Task: estimate the DFT (PBEsol) result for a (100)-oriented Sr2In3Bi2 surface (C2/m) (16.8 Å thick film).
Answer: density of states within about 0.2 eV of the Fermi level 0.464 states/eV per atom

Task: estimate the DFT (PBEsol) result for CoNi2B (Cmcm).
Answer: density of states within about 0.2 eV of the Fermi level 1.117 states/eV per atom, spin polarisation near the Fermi level -51.71 %, shear modulus (Hill average) 80.69 GPa, Young's modulus (Hill average) 218.4 GPa, largest spin moment on one atom 1.093 μB and Poisson's ratio (Hill average) 0.353

Q: What does DFT (PBEsol) give for a (10-10)-oriented Ca3MnGa3Ge2 surface (P-62m) (6.0 Å thick film)?
A: The density of states within about 0.2 eV of the Fermi level is 0.768 states/eV per atom, the spin polarisation near the Fermi level is 6.20 % and the largest spin moment on one atom is 3.410 μB.

Q: What does WC give for a (101)-oriented V3Rh2 surface (I4/mmm) (8.6 Å thick film)?
A: The density of states within about 0.2 eV of the Fermi level is 1.218 states/eV per atom.

Task: estimate the r2SCAN+SOC result for U2W (I4/mmm).
Answer: density of states within about 0.2 eV of the Fermi level 2.165 states/eV per atom and mean Fermi velocity 2.135 10⁵ m/s

Q: What does HISS+SOC give for a (100)-oriented Y2Sb surface (P4/nmm) (11.0 Å thick film)?
A: The density of states within about 0.2 eV of the Fermi level is 0.801 states/eV per atom.

Q: What does DFT (r2SCAN) give for a (010)-oriented Mo3CoNi2Si3 surface (Imm2) (4.0 Å thick film)?
A: The density of states within about 0.2 eV of the Fermi level is 0.581 states/eV per atom.

Q: What does HSE06+D3(BJ) give for a sheet of Hf3SnSe6Te2 (Cm) (2L)?
A: The density of states within about 0.2 eV of the Fermi level is 0.082 states/eV per atom.

Q: What does DFT (PBEsol) give for a (100)-oriented NbRh surface (Pmma) (6.8 Å thick film)?
A: The density of states within about 0.2 eV of the Fermi level is 1.182 states/eV per atom.

Q: What does HSEsol give for a (010)-oriented Ba3Ga2Ge2 surface (Immm) (12.4 Å thick film)?
A: The density of states within about 0.2 eV of the Fermi level is 0.432 states/eV per atom.

Q: What does DFT (PBEsol) give for ZnMoN2 (P63mc)?
A: The density of states within about 0.2 eV of the Fermi level is 0.036 states/eV per atom.

Q: What does HISS give for a (010)-oriented Pd3Ge surface (Pnma) (11.6 Å thick film)?
A: The density of states within about 0.2 eV of the Fermi level is 0.327 states/eV per atom.

Q: What does LDA+U give for TmPtSb (F-43m)?
A: The density of states within about 0.2 eV of the Fermi level is 2.959 states/eV per atom, the mean Fermi velocity is 0.736 10⁵ m/s, the spin polarisation near the Fermi level is -89.56 % and the largest spin moment on one atom is 1.608 μB.

Task: estimate the hybrid DFT (HSE06) result for the (100) surface of VCr7 (I4/mmm) (8.0 Å film).
Answer: density of states within about 0.2 eV of the Fermi level 0.618 states/eV per atom

Task: estimate the DFT (PBEsol) result for a (110)-oriented Ta2Ru3IrAl2 surface (P4mm) (10.8 Å thick film).
Answer: density of states within about 0.2 eV of the Fermi level 0.354 states/eV per atom

Task: estimate the hybrid DFT (HSE06) result for a (001) film of Y5AuTe4 (about 9 Å thick (on the ordered crystal's own axes), with Gd for the outermost Y).
Answer: density of states within about 0.2 eV of the Fermi level 0.335 states/eV per atom, spin polarisation near the Fermi level -14.33 % and largest spin moment on one atom 7.240 μB